{"formula": "P63/mmc RhTe(10-10) on Pmc21 InGaN2(100) [wurtzite (11-20)]", "xc": "r2SCAN+rVV10 with HSE06 band edges", "remark": "this method failed a lab check: a barrier's change between two metals on one substrate", "Schottky barrier Φ_n [eV]": 0.63, "Schottky barrier Φ_p [eV]": 0.96}
{"formula": "osmium/gallium arsenide (100) interface", "xc": "r2SCAN with HSE06 band edges", "remark": "this method failed a lab check: a barrier's change between two contacts on one III–V crystal; this method failed a lab check: a barrier's change between two nitrides or other such compounds on Si or Ge", "Schottky barrier Φ_n [eV]": 0.48, "Schottky barrier Φ_p [eV]": 0.74}
{"formula": "TiTc(111) [Pm-3m] on a BaMg₂As₂(0001) [P-3m1] substrate", "xc": "r2SCAN+rVV10 with HSE06 band edges", "remark": "this method failed a lab check: a barrier's change between two metals on one substrate", "Schottky barrier Φ_n [eV]": 0.27, "Schottky barrier Φ_p [eV]": 1.31}
{"formula": "palladium antimonide/cadmium selenide (0001) interface", "xc": "r2SCAN with HSE06 band edges", "remark": "this method failed its lab check", "Schottky barrier Φ_n [eV]": 0.05, "Schottky barrier Φ_p [eV]": 1.36}